Simulation summary

According to PW6B95-D3(BJ)//ωB97X-D3(BJ), the gas-phase adduct of Ru(CH3O)F4 with CH3OH preceding protonolysis to Ru(CH3O)2F3 and HF (S = 3/2) (remark: not checked against measurements) has an enthalpy relative to the separated reactants at 298 K of -123.9 kJ mol⁻¹.
According to HSE06, one H sitting in an O vacancy of amorphous In-Si oxide having In:Si = 5:1 (remark: a learned potential made the glass; not checked against measurements; leaves out levels buried in the valence band; some of its traps are shallow in r2SCAN, and may ionise in a larger cell) has a standard deviation among sites of the filled Kohn-Sham defect level, charge state -1 of 0.32 eV.
According to HSE06, Mn_Hf in hafnon (hafnium silicate) (charge -1, spin 2, about C2v symmetry, nucleus: Si with 4 O at 1.61 to 1.63 Å, 2.85 Å from the atom with the most spin) (remark: the isotropic part lacks core polarization) has an eigenvalue of A(²⁹Si) closest to zero of 0.74 MHz, a ²⁹Si A-tensor principal component of second-largest magnitude of -0.92 MHz and a ²⁹Si A-tensor eigenvalue of greatest magnitude of 1.14 MHz.
At the harmonic transition-state theory on RPBE//rev-vdW-DF2 level, the reaction MoO2Br2* → MoO2Br* + Br* on Si-terminated tetragonal MoSi2(112) precovered with 8.1 Cl per nm² (1.24 nm² cell) (remark: the layer has a lower arrangement that the search missed; the barrier may be far too high, as the path may not begin at the reactant's lowest pose; the saddle has no imaginary mode on a rigid slab; the surface itself rearranges; the layer rearranges into a higher form than its reference, and a lower one may exist; may include a further rebuilding of the surface; may be too fast, as any rise to the separated fragments isn't counted) shows a log10 of the reactive sticking coefficient at 300 °C, neglecting site blocking by the layer of -37.2.
At the HSE06 level, Be on C's site next to S on C's site in C in Fd-3m (charge -1, spin 1/2, about Cs symmetry, nucleus: C with 3 C at 1.51 to 1.55 Å and 1 S at 1.70 Å, 1.7 Å from the atom with the most spin, mean of 2 alike) shows a ¹³C hyperfine tensor eigenvalue with the smallest absolute value of 65.8 MHz, a ¹³C hyperfine principal value A_2 (intermediate in magnitude) of 67.1 MHz, a ¹³C hyperfine tensor eigenvalue with the largest absolute value of 79.3 MHz and a core-polarization correction to the ¹³C Fermi-contact hyperfine coupling of -1.91 MHz.
According to optB88-vdW//rev-vdW-DF2, the reaction CHC(C)NCCHN* → CHC(C)N* + CCHN* on Co/Si-terminated CoSi2(110) (remark: the same calculation in rev-vdW-DF2 missed its lab check) has an activation energy (E_a) relative to the adsorbed reactant state of 0.82 eV.
At the r²SCAN level, a Zn atom (bonded to 5 O; to 4 O without the defect; 3.40 Å from the defect) at interstitial H (charge -1; as a hydroxyl; nearest metals Ga at 2.4 Å, Ga at 2.5 Å, Zn at 2.8 Å, Ga at 2.8 Å and Zn at 3.3 Å) in a-GaZnO (Ga:Zn = 1:2) (remark: not checked against measurements; a learned potential made the glass; it may ionize in a larger cell; metals trap two of the electrons, and in HSE06 such forms are almost never as stable as charge +1; includes a lasting rearrangement of the glass; without the cell's charged background, about 0.2 eV higher per unit of positive charge; with the core hole its sign may differ) shows a Zn 1s binding energy shift in the initial-state approximation, relative to the Zn mean in the pristine film of -0.20 eV and an initial-state Zn 1s core-level shift (CLS) from the same atom's binding energy in the pristine structure of 0.58 eV.
According to optB88-vdW on rev-vdW-DF2 geometries, an ordered monolayer of the thiol C2H6S (R-SH → RS* + ½ H2, R = ethyl) on bare Al(111) (3.63 molecules per nm², 1 per cell) (remark: not checked against measurements; noisy by about 0.05 eV) has a work function Φ of the uncoated substrate of 4.23 eV.
According to PBEsol on HSE06 geometries, a nearest-neighbor Li_Zn–V_O pair in zinc oxide (charge 0, spin 1/2, about Cs symmetry, nucleus: O with 4 Zn at 1.94 to 1.99 Å, 1.94 Å from the atom with the most spin, mean of 2 alike, the lower in isotropic coupling's size of 2 such) (remark: this charge is never the stable one) has a ¹⁷O A_iso of -15.1 MHz, an anisotropic ¹⁷O hyperfine coupling constant b (A∥ = a + 2b) of -3.07 MHz, an oxygen-17 quadrupole coupling constant (QCC) of -0.96 MHz and a net unpaired spin inside the atomic Voronoi polyhedron of 0.022 electrons.
According to DD-PBE0 on HSE06 geometries, Tc on Ge's site in rutile GeO2 in P42/mnm (charge +1, spin 1, about C2h symmetry, nucleus: O with 1 Tc at 1.91 Å and 2 Ge at 1.91 Å, 1.91 Å from the atom with the most spin, mean of 2 alike) (remark: the ground state is unsure) has a ¹⁷O A_iso of 3.42 MHz, an anisotropic ¹⁷O hyperfine coupling constant b (A∥ = a + 2b) of 2.73 MHz, an oxygen-17 quadrupole coupling constant (QCC) of 4.42 MHz and a net unpaired spin inside the atomic Voronoi polyhedron of 0.006 electrons.
According to B2GP-PLYP-D3(BJ)//ωB97X-D3(BJ), gaseous W(PH3) (name: (phosphine)tungsten) (remark: not checked against measurements; a ground state's spin is unsure; the neutral has a lower form; this method's vertical and adiabatic electronic energies are in an impossible order, so at least one is poor) has an adiabatic electron affinity (rearranged anion) of 2.09 eV.
According to RPBE on r2SCAN+rVV10 geometries, a shorted capacitor of polar (Pca21) ZrO2 (001) between Ta-ended TaN(111) electrodes (8 cation planes thick, rock-salt TaN strained to fit the film, abrupt single-domain model, polarization counted from cubic fluorite) (remark: the same calculation in r2SCAN+rVV10 missed its lab check; an electrode reconstructed; includes any change in the interface's bonding) has a switching-induced shift of the electron injection barrier (P away from minus toward the electrode) of -0.72 eV.